| Crystal | Space group | Case | Theory | Remark | Result |
|---|---|---|---|---|---|
| bare Rh(111) | - | C atom (in C4H9S; bonded to 2 H, C and S) of reacted BuSH (split into C4H9S (on Rh) and H (on Rh)), coverage 1.01 per nm² | r2SCAN on r2SCAN+rVV10 geometries | other products may be lower | ground-state Bader charge of C -0.10 e; C Bader charge (core-hole state, incl. hole charge) -1.06 e; Bader electrons gained by the adsorbate upon core-hole creation (overestimates the charge transfer) 0.71 |
| Cl substituting for Co at the coincidence interface of CoAl(110) with Si-terminated 3C-SiC(111) | - | one solute atom per 0.90 nm², matched at 8:11 surface cells, rotated by 12.4°, SiC strained by 3.1% and -3.3% | RPBE | the same calculation in r2SCAN missed its lab check; an idealized interface, with no sites tried inside the SiC; the host has moments that may be an artifact; the interface was relaxed in a higher electronic state; includes a transfer of charge that parted faces wouldn't have | free-surface minus interface segregation energy per solute atom (Rice-Wang, negative = embrittling), with the solute on the SiC fracture surface -3.56 eV |
| isolated system of one neutral fluorine atom and one neutral vanadium atom | - | lowest state found, φ defined by V(r) = (Z_1Z_2e²/4πε_0r)φ(r) | scalar-relativistic r2SCAN | not checked against measurements | interatomic screening function at 0.125 Å separation 0.430; interatomic screening function at 0.15 Å separation 0.376; interatomic screening function at 0.2 Å separation 0.288; interatomic screening function at 0.25 Å separation 0.223; interatomic screening function at 0.3 Å separation 0.178; interatomic screening function at 0.35 Å separation 0.146 |
| gallium zinc oxide (amorphous, 2 Ga per 1 Zn) | - | Ga atom (bonded to 4 O at 1.83 to 1.95 Å), quenched sample no. 1, free of defects | r2SCAN with semicore states | such values missed their lab check; a learned potential made the glass; the sign means little, as η is near 1 | ⁷¹Ga C_Q 21.9 MHz |
| indium zinc oxide (amorphous, 2 In per 1 Zn) | - | H atom (neighbours Zn at 1.78 Å (which has 3 O), In at 1.88 Å (4 O); nearest O at 2.63 and 2.73 Å) at an O vacancy holding two H (charge 0; as two H on metals; the missing O was bonded to 2 In and 2 Zn; nearest metals In at 2.1 Å, Zn at 2.2 Å, Zn at 2.3 Å, In at 2.3 Å and Zn at 3.3 Å) | HSE06 on r2SCAN geometries | such values missed their lab check, which had only other elements; a learned potential made the glass | C_Q(²H) 0.061 MHz; η<sub>Q</sub> 0.25 |
| orthorhombic Rh<sub>2</sub>Si | Pnma | Cl-on-Rh substitution, Rh (4c), 1NN: Si, 2.39 Å | DFT-r2SCAN | another form has nearly the same energy | relaxation volume V<sub>rel</sub> calculated with a supercell of 192 lattice sites 7.8 Å3; shortest defect–Si distance 2.39 Å; Cl defect-atom offset from the site center, Δr 0.61 Å; Q<sub>Bader</sub>(Cl), defect atom -0.57 e |
| H_ads on C54-TiSi<sub>2</sub>(111) with Si termination and a preadsorbed Si areal density of 15.4 nm⁻² | - | surface cell area 1.82 nm² | RPBE//rev-vdW-DF2 | the same calculation in rev-vdW-DF2 missed its lab check on clean surfaces; the surface itself rearranges; the layer rearranges into a lower form than its reference; the layer is metastable | ΔE<sub>f</sub> (vs. H<sub>2</sub>(g)) -0.29 eV |
| am-SiO<sub>2</sub> with a surface OH concentration of 4.1 per nm² | - | C atom (in a molecule with no bond to the surface; bonded to 3 H and C; one of 4 alike) of intact adsorbed SiH3(NiPr2), adsorbate coverage of 0.69 per nm² | PBEsol ΔSCF on r2SCAN+rVV10 geometries | not checked against measurements; one small patch, and a learned potential made the glass; the surface is metastable, as it has a lower form; at best metastable, as a reacted form is lower | ΔBE(C 1s) vs. C bonded to 3 H and C in SiH<sub>3</sub>(NiPr<sub>2</sub>)(g) 0.13 eV |